Calculated properties

formula & space group & system & theory & remark & result \\
\hline
interstitial H near the interface of SiO2 on relaxed Si0.25Ge0.75(001) & - & depth of 2.8 Å in amorphous SiO2 from interface 2, 1 Ge neighbor(s) in charge state +1, 1 H neighbor(s) in charge state -1 & hybrid DFT (HSE06) & one site in one model; shallow levels aren't counted; the defect moves or rebonds away from this site; its depth differs with its charge & stable charge state at the VBM of Si0.25Ge0.75 1 e; stable charge state at the CBM of Si0.25Ge0.75 -1 e \\
amorphous ZrF4 & - & reaction Zr(OCH3)3* + F* + Si(CH3)3(OCH3)(g) → Zr(OCH3)4* + SiF(CH3)3(g) at a top Zr atom (originally bonded to 6 F), 1.39 nm² supercell & RPBE//r2SCAN+rVV10 & not checked against measurements; a state may be metastable; one site of one small amorphous model & ΔE of ligand uptake 0.61 eV \\
the gas-phase ion-pair formation e⁻ + Ti(OMe)4(AsH3) → Ti(OMe)3(AsH3)⁺ + OCH3⁻ + e⁻ & - & - & PBE0-D3(BJ)//ωB97X-D3(BJ) & not checked against measurements & 0 K thermochemical limit for the reaction 7.72 eV \\
amorphous In-Zn mixed oxide with a molar In-to-Zn ratio of 1:1 & - & O atom (bonded to 2 In and 2 Zn; 3.04 Å from the defect) at an O vacancy with one H 2.0 Å away (charge -1; as H on metal; the missing O was bonded to 3 In and 1 Zn; the metals nearest to the vacant site are Zn at 1.5 Å, In at 2.0 Å, In at 2.3 Å, In at 2.8 Å and In at 3.0 Å) & HSE06 on r2SCAN geometries & such values missed their lab check; a learned potential made the glass; it may ionize in a larger cell; metals trap two of the electrons, and in HSE06 such forms are almost never as stable as charge +1 & ¹⁷O NMR quadrupolar coupling parameter C_Q 2.95 MHz \\
α-cristobalite SiO2(101) with 4.9 single silanols per nm² & - & band of the bend of OH bonded to Hf and Si (mixed with the Si-O stretch of OH bonded to Si; bend of OH bonded to Si; the higher in wavenumber of 2 such; 2 modes per cell) at the reacting site before the step Hf-O-H* + SiH(NMe2)3 → Hf-O-SiH(NMe2)2* + HNMe2 (earlier: HfCl4 binds at O-H and loses Cl as HCl, then H2O replaces the grafted group's Cl with OH, releasing HCl (three times)), 1.6 nm² cell & r2SCAN+rVV10 & such values missed their lab check in r2SCAN+rVV10 & ω_harm (intensity-weighted mean) 1004 cm⁻¹ \\
bixbyite In2O3 & No. 206 & Al(In)–N(O) pair, charge +2, spin 1/2, on the In site with 6 O at a mean 2.19 Å, about C1 symmetry, nucleus: N with 1 O at 1.37 Å, 1 Al at 1.91 Å and 1 In at 2.53 Å, part of the defect and with the most spin & hybrid DFT (HSE06) & - & ¹⁴N A-tensor eigenvalue of smallest magnitude -4.76 MHz; nitrogen-14 hyperfine interaction tensor eigenvalue with the middle absolute value -7.71 MHz; ¹⁴N hyperfine A-tensor eigenvalue with the largest absolute value 101 MHz; core-polarization correction to the ¹⁴N Fermi-contact hyperfine coupling -36.0 MHz \\
an O vacancy with 2 N in place of 2 O beside it near the interface of monoclinic HfO2(001) on amorphous SiO2 & - & 0.7 Å into the monoclinic HfO2 from interface 1 & hybrid DFT (HSE06) & one site in one model; involves a charge at which two N have bonded as N2 or its anion; the defect moves or rebonds away from this site & M_tot (spin) for charge state +6 0.00 Bohr magnetons \\
amorphous In-Zn mixed oxide with a molar In-to-Zn ratio of 2:1 & - & In atom (bonded to 6 O; to 5 O without the defect; 3.36 Å from the defect) at interstitial H (charge +1; as a hydroxyl; nearest metals Zn at 2.4 Å, In at 2.6 Å, In at 2.8 Å, In at 2.8 Å and In at 3.4 Å) & LAK on r2SCAN geometries & such values missed their lab check, which had only other elements; a learned potential made the glass; includes a lasting rearrangement of the glass; the sign means little, as η is near 1 & ¹¹⁵In C_Q 213 MHz \\
β-phase ZrF4(-111) & - & reaction Zr(NMe2)3* + F* → Zr vacancy + ZrF(NMe2)3(g) at a top Zr atom (originally bonded to 6 F), 1.80 nm² supercell & r2SCAN+rVV10 & not checked against measurements; a state may be metastable & energy change on desorption of the etch product 2.79 eV \\
bare Rh(111) & - & surface Rh atom (bonded to 9 Rh, and to Si of the adsorbate; 0.1 Å above the adsorbate-free surface's top heavy atom; one of 3 alike) beside the adsorbed product of the step SiMe3* → SiMe2* + Me* (earlier: SiMe3(NMe2) dissociates at its bond to NMe2), coverage 1.01 per nm² & RPBE ΔSCF on r2SCAN+rVV10 geometries & its lab check passed, but had no case like this; the product may have lower forms & Rh 3d5/2 BE (vs. E_F, one-point calibration to experiment) 306.94 eV; Rh 3d5/2 binding energy shift relative to the substrate peak -0.28 eV \\
amorphous indium gallium zinc oxide with an atomic ratio of In:Ga:Zn = 3:1:1 & - & O atom (of a hydroxyl; neighbours Zn at 1.94 Å (which has 4 O), In at 2.29 Å (5 O), In at 2.33 Å (6 O); H at 0.969 Å; 0.97 Å from the defect) at interstitial H (charge +1; as a hydroxyl; nearest metals Zn at 2.3 Å, Zn at 2.5 Å, In at 2.6 Å, In at 2.8 Å and In at 2.8 Å) & r2SCAN with half a core hole & such values missed their lab check; a learned potential made the glass; includes a lasting rearrangement of the glass & O K-edge onset energy relative to that of the same atom in the defect-free cell 1.61 eV; E_centroid(with defect) − E_centroid(without defect) for the same atom's O K-edge absorption 1.53 eV \\
amorphous InGaZnO4 surface carrying 6.9 × 10¹⁴ OH/cm² & - & band of the Ga-O stretch of O bonded to Ga and Si (mixed with the Si-O stretch of O bonded to Ga and Si; 2 modes per cell) at the reacting site after the step O-H* + O-SiH3* → (O)2SiH2* + H2 (earlier: SiH3(NiPr2) binds at O-H and loses NiPr2 as HNiPr2), 1.2 nm² surface cell & DFT (PBEsol) & one small patch, and a learned potential made the glass; the product may have lower forms & average length of the bonds undergoing the stretching vibration 1.802 Å \\
Si2H6/TiN(111) (Ti-terminated, clean) & - & coverage 1.08 per nm², reacted: split into Si2H3 (on Ti) and 3 × H (on Ti), 3 Si-H bonds opened & r2SCAN+rVV10 & this method missed its lab check; the slab's magnetism is unchecked; the slab's magnetism is probably much exaggerated; other products may be lower & E_ads for reactive adsorption from the gas phase (negative if exothermic) -7.44 eV \\
bare (010)-oriented β-Ga2O3 surface & - & surface Ga atom (bonded to 3 O, and to Cl of the adsorbate; 0.1 Å below the adsorbate-free surface's top heavy atom; one of 4 alike) beside reacted Si2Cl6 (split into Cl4Si2 (on O) and 2 × Cl (on Ga)), surface coverage 0.73 nm⁻² & PBEsol ΔSCF on r2SCAN+rVV10 geometries & its lab check passed, but had no case like this; the surface is metastable, as it has a lower form; other products may be lower & Ga 2p3/2 binding energy shift relative to the substrate peak 0.33 eV \\
NbAl3 & No. 139 & Cu(Nb) defect & DFT (r2SCAN) & not checked against measurements & solution energy of Cu relative to bulk Cu and bulk Nb 2.55 eV \\
HCl-covered GaAs(110) (2.2 HCl/nm², initially bare) & - & 1.35 nm² supercell & r2SCAN+rVV10 & - & N_broken (back bonds, per cell) 0 \\
the reaction H2* + Cl* → HCl* + H* on Al-terminated Al3Ta(110) precovered with 8.6 Cl per nm² & - & 1.4 nm² cell & RPBE//rev-vdW-DF2 & the surface itself rearranges; the layer rearranges into a lower form than its reference; the layer has a lower arrangement that the search missed; may include a further rebuilding of the surface & reverse activation energy relative to the separately adsorbed products 2.09 eV \\
reaction Mo((CH3)3CN)(N(CH3)2)2* → Mo((CH3)3CN)(N(CH3)2)* + N(CH3)2* on Si-terminated Mo5Si3(110) & - & - & harmonic transition-state theory on RPBE//rev-vdW-DF2 & the barrier may be too low, as DFT didn't follow the whole path & log10(k_f/s⁻¹) at 200 °C 13.0; log10(k_f/s⁻¹) at 300 °C 13.1; log10(k_f/s⁻¹) at 400 °C 13.1 \\
the aqueous cleavage of the Ge-Si bond of GeH2(SiH3)-SiH3 (a cluster model of SiGe) by HF with H3O⁺ & - & 3 further explicit waters, etchant at 1 mol/L, its parts already together, dissociative path & ωB97M-V/C-PCM//B3LYP-D4 & this method missed its lab check & G_rel of the reactant complex (RC) at 25 °C, with the infinitely separated reactants set to zero 42.0 kJ mol⁻¹; Gibbs energy of the first transition state relative to the separated reactants (Ge-Si breaks and 2 H transfers, 25 °C) 190.4 kJ/mol; Gibbs free energy of the intermediate (bond cleaved, nothing in its place) relative to the separated reactants at 25 °C 136.5 kJ mol⁻¹; G(product complex) − G(separated reactants) at 25 °C 18.0 kJ mol⁻¹ \\
a-Nb2O5 & - & reaction Nb-O + NH3 → Nb-NH2 + H-O of one molecule with one Nb-O bond, for one 2.01 Å Nb–O linkage taken as typical, its attacked Nb starting with 5 bonds to O and its outgoing O with 3 to Nb at 105° and 124° to the linkage, once the molecule has reacted & r2SCAN+rVV10 & a learned potential made the glass; other bonds change too & internuclear distance r between the attacked niobium and the leaving oxygen 4.07 Å; Nb–N distance (attacked atom to the molecule's N) 2.16 Å; interatomic distance between the reacting molecule's N and the migrating H 2.98 Å; O(leaving)–H(transferred) distance 0.97 Å \\
SiH3N(CH3)2(ads) → N(CH3)2(ads) + SiH3(ads) on HfSi(210) (Si termination, cell axes b < c < a) & - & - & rev-vdW-DF2 & - & length of the breaking N-Si bond in the transition state 2.40 Å; TS imaginary mode frequency with a frozen slab (absolute value) 161 cm⁻¹; q_Bader(ads) at the TS -0.84 e; ZPE correction to E_a,fwd -0.06 eV \\
hexagonal La2O3 & P-3m1 & Zr on La's site, charge 0, spin 1/2, about Cs symmetry, nucleus: La with 7 O at 2.34 to 2.77 Å, 6.4 Å from the atom with the most spin, mean of 2 alike & hybrid DFT (HSE06) & hardly checked against measurements for such a metal; this charge is never the stable one; the isotropic part lacks core polarization & smallest-magnitude principal value of the ¹³⁹La hyperfine tensor 11.7 MHz; middle eigenvalue of the ¹³⁹La hyperfine interaction tensor (ordered by absolute value) 12.3 MHz; principal ¹³⁹La hyperfine coupling of largest magnitude 12.4 MHz \\
amorphous Ga-Zn mixed oxide with a molar Ga-to-Zn ratio of 5:1 & - & Zn atom (with a share of the trapped electrons; neighbours O at 1.94, 2.05 and 2.31 Å; nearest metal Ga at 2.49 Å; 3.03 Å from the defect) at interstitial H (charge -1; as a hydroxyl; nearest metals Ga at 2.4 Å, Ga at 2.5 Å, Ga at 2.5 Å, Ga at 2.6 Å and Zn at 2.6 Å) & r2SCAN ΔSCF & not checked against measurements; a learned potential made the glass; metals trap two of the electrons; includes a lasting rearrangement of the glass; without the cell's charged background, about 0.2 eV higher per unit of positive charge & ΔBE(Zn 2p) relative to the Zn mean in the defect-free film -0.05 eV \\
reaction Cu(hfac)2(g) + 3 Al(C2H5)3(g) → CuAl(s) + 2 Al(C2H5)2(hfac)(g) + 5 C2H4(g) + 5/2 H2(g) & - & hfac: hexafluoroacetylacetonate & ωB97M-V with measured sublimation enthalpies and rev-vdW-DF2's formation energy of the solid & this method missed its lab check & enthalpy change of the reaction at 298 K -1.17 eV \\